Simulation summary

Task: estimate the HSE result for Mn4Fe3Ni in P-4m2.
Answer: calculated band-gap energy 0.00 eV

Q: What does HSE give for silver tetracyanoborate (AgBC₄N₄) in #215 (-1.6% uniaxial strain along [001])?
A: The calculated band-gap energy is 6.03 eV.

Q: What does HSE06+D3(BJ) give for C₂I₄O₂Pt₂ in #15 (-2.25% biaxial strain in the (001) plane, other dimensions held)?
A: The calculated band-gap energy is 2.52 eV.

Q: What does vdW-DF-C09 give for Cd₄S₃Se in #25?
A: The calculated band-gap energy is 0.00 eV.

Task: estimate the HSE06+D3(BJ) result for C₁₁H₁₇NO₃ in #1 (+0.75% uniaxial strain along [001]).
Answer: calculated band-gap energy 5.66 eV

Task: estimate the HSE result for InAlO3 in R3c.
Answer: calculated band-gap energy 4.19 eV

Q: What does HISS give for InGa₃Al₃As₇ in #160?
A: The calculated band-gap energy is 1.57 eV.

Task: estimate the HSE06+D3(BJ) result for C₈H₈I₄ in #14.
Answer: calculated band-gap energy 3.46 eV

Task: estimate the r²SCAN result for Mo5V3 in Cmmm (on the lattice of Mo5Cr3).
Answer: calculated band-gap energy 0.00 eV

Q: What does MVS give for MgAlInSiO₆ in #146?
A: The calculated band-gap energy is 4.86 eV.

Task: estimate the GLLB-SC result for MgGeAs2 in I-42d (+2.4% biaxial strain in the (100) plane, other dimensions held).
Answer: calculated band-gap energy 1.31 eV

Q: What does MVS give for In₃Al₃Sb₄As₂ in #156?
A: The calculated band-gap energy is 0.62 eV.

Q: What does r²SCAN give for Cs₃Hg₃P₂ in #166?
A: The calculated band-gap energy is 0.00 eV.

Q: What does r2SCANh give for C4H16Cl6N2Pt in Immm (at 4 GPa)?
A: The calculated band-gap energy is 3.07 eV.

Q: What does LDA give for Zn2SSe in Cm (+0.5% uniaxial strain along [100])?
A: The calculated band-gap energy is 1.65 eV.

Q: What does HSE give for Al₄AsSb₃ in #8 (on the lattice of Al4PSb3)?
A: The calculated band-gap energy is 1.15 eV.